Calculated properties

At the LAK on r2SCAN geometries level, an O atom (neighbours Zn at 1.96 Å (which has 4 O), In at 2.28 Å (5 O), In at 2.30 Å (6 O), In at 2.31 Å (3 O); 3.04 Å from the defect) at an O vacancy holding one H (charge -1; as H on metal; the missing O was bonded to 2 In and 1 Zn; nearest metals In at 1.4 Å, In at 2.4 Å, Zn at 2.6 Å, Ga at 3.1 Å and In at 3.7 Å) in a-InGaZnO4 at a low density of 4.75 g/cm³ (remark: such values missed their lab check; a learned potential made the glass; metals trap two of the electrons, and in HSE06 such forms are almost never as stable as charge +1; the sign means little, as η is near 1) shows an oxygen-17 quadrupolar coupling C_Q of -1.98 MHz and an EFG asymmetry parameter η of 0.86.